Within DFT (r2SCAN), the Σ3 (112) symmetric tilt grain boundary about the [1-10] axis in CsCl-type RuAl, with Cu substituting for Ru (areal solute density 1.15 atoms/nm²) (remark: not checked against measurements) is found to have a minimum E_seg with respect to an equivalent bulk RuAl site (negative if bound) of -0.11 eV.